Computed values

According to PBE0-D3(BJ)//ωB97X-D3(BJ), the gas-phase dissociative ionization e⁻ + MnCp(CO)(CNMe) → MnCp(CO) + CNMe⁺ + 2 e⁻ (CNMe: methyl isocyanide) (remark: not checked against measurements; a ground state's spin is unsure) has a thermochemical threshold energy at 0 K of 12.33 eV.

According to PBE0-D3(BJ)//ωB97X-D3(BJ), the gas-phase dissociative ionization e⁻ + NbCl4(NHtBu) → NbCl3(NHtBu) + Cl⁺ + 2 e⁻ (remark: not checked against measurements) has a thermochemical threshold energy at 0 K of 15.91 eV.

At the B2GP-PLYP-D3(BJ)//ωB97X-D3(BJ) level, the gas-phase dissociative ionization e⁻ + Ge(hmds)2 → Ge(hmds)⁺ + hmds + 2 e⁻ (hmds: bis(trimethylsilyl)amido) (remark: not checked against measurements) shows a thermochemical threshold energy at 0 K of 9.35 eV.

At the CCSD(T)//ωB97X-D3(BJ) level, the gas-phase dissociative electron attachment e⁻ + Zr(iPr)Cl3 → Zr(iPr)Cl2⁻ (rearranged) + Cl (remark: not checked against measurements; a ground state's spin is unsure) shows a thermochemical threshold energy at 0 K of 4.11 eV.

At the B2GP-PLYP-D3(BJ)//ωB97X-D3(BJ) level, the gas-phase ion-pair formation e⁻ + Ni(Me-amd)2 → Ni(Me-amd)⁺ + Me-amd⁻ + e⁻ (Me-amd: N,N'-dimethylacetamidinato) (remark: not checked against measurements) shows a thermochemical threshold energy at 0 K of 8.10 eV.

At the r2SCAN-D4//ωB97X-D3(BJ) level, the gas-phase dissociative ionization e⁻ + NbF4(OtBu) → NbF4 + OtBu⁺ (rearranged) + 2 e⁻ (remark: not checked against measurements) shows a thermochemical threshold energy at 0 K of 10.06 eV.

At the CCSD(T)//ωB97X-D3(BJ) level, the gas-phase dissociative ionization e⁻ + Ta(NMe2)2 → Ta(NMe2)⁺ + NMe2 + 2 e⁻ (remark: not checked against measurements; a ground state's spin is unsure) shows a thermochemical threshold energy at 0 K of 10.66 eV.

According to PBE0-D3(BJ)//ωB97X-D3(BJ), the gas-phase dissociative electron attachment e⁻ + HfH(NMe2)2 → HfH(NMe2) + NMe2⁻ (remark: not checked against measurements; the spin-orbit correction may lower a closed shell slightly too much) has a thermochemical threshold energy at 0 K of 3.61 eV.

At the CCSD(T)//ωB97X-D3(BJ) level, HfCl2(O2CH)⁻ formation by electron attachment to gas-phase HfCl3(O2CH) with loss of a neutral chlorine atom (remark: not checked against measurements) shows a thermochemical threshold energy at 0 K of 3.84 eV.

At the ωB97M-V//ωB97X-D3(BJ) level, the gas-phase ion-pair formation e⁻ + Ti(NMe2)2(OH)2 → Ti(NMe2)(OH)2⁻ + NMe2⁺ (rearranged) + e⁻ (remark: not checked against measurements; a ground state's spin is unsure) shows a thermochemical threshold energy at 0 K of 8.62 eV.

At the ωB97M-V//ωB97X-D3(BJ) level, the gas-phase dissociative electron attachment e⁻ + CrCp(CO)2(NO) → CrCp(CO)2 + NO⁻ (remark: not checked against measurements; the double hybrid and the other functionals disagree) shows a thermochemical threshold energy at 0 K of 2.00 eV.

According to CCSD(T)//ωB97X-D3(BJ), the gas-phase dissociative electron attachment e⁻ + Co(MeCp)H → Co(MeCp) + H⁻ (remark: not checked against measurements) has a thermochemical threshold energy at 0 K of 2.27 eV.

At the B2GP-PLYP-D3(BJ)//ωB97X-D3(BJ) level, the gas-phase dissociative ionization e⁻ + Hf(NMe2)3(OAc) → Hf(NMe2)2(OAc)⁺ + NMe2 + 2 e⁻ (remark: not checked against measurements) shows a thermochemical threshold energy at 0 K of 9.07 eV.

At the B2GP-PLYP-D3(BJ)//ωB97X-D3(BJ) level, THF⁺/WCl5⁻ ion-pair formation from gas-phase WCl5(thf) by electron impact, e⁻ + WCl5(thf) → WCl5⁻ + THF⁺ + e⁻ (thf: tetrahydrofuran) (remark: not checked against measurements) shows a thermochemical threshold energy at 0 K of 7.24 eV.

According to ωB97M-V//ωB97X-D3(BJ), the gas-phase dissociative ionization e⁻ + GaCl2(iPr-amd) → GaCl2 + iPr-amd⁺ (rearranged) + 2 e⁻ (iPr-amd: N,N'-diisopropylacetamidinato) (remark: not checked against measurements) has a thermochemical threshold energy at 0 K of 9.78 eV.

According to r2SCAN-D4//ωB97X-D3(BJ), dissociative electron ionisation of an isolated WCl5(NiPr2) molecule into WCl4(NiPr2)⁺, atomic chlorine and 2 outgoing electrons (remark: not checked against measurements) has a thermochemical threshold energy at 0 K of 9.42 eV.

According to PBE0-D3(BJ)//ωB97X-D3(BJ), the gas-phase dissociative ionization e⁻ + Co(acac)(C4H6) → Co(acac) + 1,3-C4H6⁺ + 2 e⁻ (acac: acetylacetonato, ligand: butadiene) (remark: not checked against measurements) has a thermochemical threshold energy at 0 K of 10.77 eV.

According to PBE0-D3(BJ)//ωB97X-D3(BJ), the gas-phase fragmentation of PCl2(NiPr2) into separated NiPr2⁺ (isomerized) and PCl2⁻ ions by inelastic electron scattering (remark: not checked against measurements) has a thermochemical threshold energy at 0 K of 6.12 eV.

According to ωB97M-V//ωB97X-D3(BJ), the gas-phase dissociative ionization e⁻ + Si(OMe)3(dmae) → Si(OMe)2(dmae) + OCH3⁺ (rearranged) + 2 e⁻ (dmae: 2-dimethylaminoethoxo) (remark: not checked against measurements) has a thermochemical threshold energy at 0 K of 12.36 eV.

At the CCSD(T)//ωB97X-D3(BJ) level, the reaction SF5Br(g) + e⁻ → SF5⁺(g) + Br⁻(g) + e⁻ (remark: not checked against measurements) shows a thermochemical threshold energy at 0 K of 8.20 eV.

At the r2SCAN-D4//ωB97X-D3(BJ) level, the gas-phase dissociative electron attachment e⁻ + Mg(EtCp)F → MgF⁻ + EtCp (remark: not checked against measurements) shows a thermochemical threshold energy at 0 K of 2.06 eV.

According to CCSD(T)//ωB97X-D3(BJ), the gas-phase dissociative electron attachment e⁻ + Mg(SiMe3)Cl → MgCl + SiMe3⁻ (remark: not checked against measurements) has a thermochemical threshold energy at 0 K of 1.57 eV.

According to B2GP-PLYP-D3(BJ)//ωB97X-D3(BJ), gas-phase electron-impact dissociative ionization of TiCl3(hmds) to TiCl3⁺ + hmds, with 2 electrons outgoing (hmds: bis(trimethylsilyl)amido) (remark: not checked against measurements) has a thermochemical threshold energy at 0 K of 12.93 eV.

According to r2SCAN-D4//ωB97X-D3(BJ), the gas-phase dissociative ionization e⁻ + CoCp(CO)(CNMe) → Co(CO)(CNMe)⁺ + Cp + 2 e⁻ (CNMe: methyl isocyanide) (remark: not checked against measurements) has a thermochemical threshold energy at 0 K of 9.77 eV.